Calculated properties

crystal & method & remark & result \\
\hline
amorphous tin indium zinc oxide (In/(Sn+In+Zn) = 0.35, Zn/(Sn+In+Zn) = 0.12) & r²SCAN+rVV10 & a learned potential made the glass & mean Born charge (In) 3.34 e; mean Born charge (O) -2.10 e; mean Born charge (Sn) 4.06 e; mean Born charge (Zn) 2.20 e \\
a-Ta0.62Ba0.15Zr0.13Ge0.1Ox & r²SCAN with HSE06's shift & a learned potential made the glass & theoretical Tauc gap 4.792 eV; refractive index at 633 nm 2.022 \\